A (101̄0)-oriented surface of Zr₄GaN₂ (P6₃/mmc, hexagonal) was studied in GGA-PBEsol, where its workfunction equals 3.72 eV. Within r2SCAN meta-GGA, a (101̄1)-oriented surface of Fe₆AlGe (R3̄m, rhombohedral) is found to have a workfunction of 4.24 eV. Within r2SCAN meta-GGA, a (111)-oriented surface of Tb₂PtZn (Fm3̄m, cubic) is found to have a workfunction of 3.26 eV. A (101)-oriented surface of MnP-type PtGe was studied in r2SCAN meta-GGA, where its workfunction equals 5.02 eV. A (201)-oriented surface of YRhGe (Pnma, orthorhombic) was studied in r2SCAN meta-GGA, where its workfunction equals 3.58 eV. Within DFT-LDA, a (001)-oriented surface of ZrNb₅C₄ (C2/m, monoclinic) is found to have a workfunction of 3.55 eV. The (111) surface of MgTiPt2 (Fm-3m) was studied in r2SCAN meta-GGA, where its workfunction equals 3.94 eV. Within GGA-PBEsol, a (010)-oriented surface of Zr₅N₂ (C2/c, monoclinic) is found to have a workfunction of 3.45 eV. The (310) surface of SrNi4Sn2 (I4/mcm) (no spin) was studied in r2SCAN meta-GGA, where its workfunction equals 3.85 eV. Within r2SCAN+rVV10, a (101)-oriented surface of BaCuSb₂ (Cmcm, orthorhombic) is found to have a workfunction of 3.71 eV. Within r2SCAN meta-GGA, the (331) surface of D03 Ta3W (Fm-3m) is found to have a workfunction of 4.32 eV. A (101)-oriented surface of ThPt₂Al₂ (P4/nmm, tetragonal) was studied in r2SCAN meta-GGA, where its workfunction equals 3.50 eV. A (112̄0)-oriented surface of Ta₇Ru₆B₈ (P6/m, hexagonal) was studied in r2SCAN+rVV10, where its workfunction equals 4.80 eV. A (121)-oriented surface of NiZn₄ (I4/m, tetragonal) (spin-restricted) was studied in r2SCAN meta-GGA, where its workfunction equals 4.67 eV. A (201)-oriented surface of LaNi₄Pt (Cmmm, orthorhombic) was studied in r2SCAN meta-GGA, where its workfunction equals 3.90 eV. Within r2SCAN meta-GGA, a (101̄0)-oriented surface of Fe₆Al₂B (P6̄2m, hexagonal) is found to have a workfunction of 4.58 eV. Within r2SCAN meta-GGA, a (101̄)-oriented surface of HfNb₅C₆ (C2/m, monoclinic) is found to have a workfunction of 3.52 eV. Within r2SCAN meta-GGA, a (211)-oriented surface of TmPt₂Cu (P4/mmm, tetragonal) is found to have a workfunction of 4.02 eV. Within r2SCAN meta-GGA, a (001)-oriented surface of Pt₃Ge₂ (Pnma, orthorhombic) is found to have a workfunction of 4.77 eV. A (221)-oriented surface of Zr₃GeSi (Cmmm, orthorhombic) was studied in r2SCAN meta-GGA, where its workfunction equals 3.97 eV. A (010)-oriented surface of MgPt₅ (Cmmm, orthorhombic) was studied in r2SCAN meta-GGA, where its workfunction equals 5.50 eV. Within RPBE, a (110)-oriented surface of Pd₃Au₅ (Cmmm, orthorhombic) is found to have a workfunction of 4.99 eV. Within r2SCAN meta-GGA, a (011̄1)-oriented surface of Sc₂AlH₂ (P3̄m1, trigonal) is found to have a workfunction of 3.48 eV. Within r2SCAN meta-GGA, the (105) surface of LaPt2Al2 (I4/mmm) is found to have a workfunction of 3.34 eV. Within r2SCAN+rVV10, a (001)-oriented surface of ScGe (Cmcm, orthorhombic) is found to have a workfunction of 3.76 eV. A (001)-oriented surface of ThSbSe (P4/nmm, tetragonal) was studied in r2SCAN meta-GGA, where its workfunction equals 3.41 eV. The (01-12) surface of MnCo5Ga4 (R-3m) was studied in r2SCAN meta-GGA, where its workfunction equals 4.45 eV. Within r2SCAN meta-GGA, a (101)-oriented surface of Fe₈Zn (I4/mmm, tetragonal) is found to have a workfunction of 4.03 eV. A (110)-oriented surface of BeHf₆N₄ (Cmcm, orthorhombic) was studied in r2SCAN meta-GGA, where its workfunction equals 3.39 eV. The (110) surface of SrCdGa3 (I-4m2) was studied in r2SCAN meta-GGA, where its workfunction equals 3.68 eV. The (21-31) surface of ScCo3Si2 (P6/mmm) (no spin) was studied in r2SCAN meta-GGA, where its workfunction equals 4.61 eV. A (021)-oriented surface of ε-Ag₃Sn (Pmmn, orthorhombic) was studied in r2SCAN meta-GGA, where its workfunction equals 4.34 eV.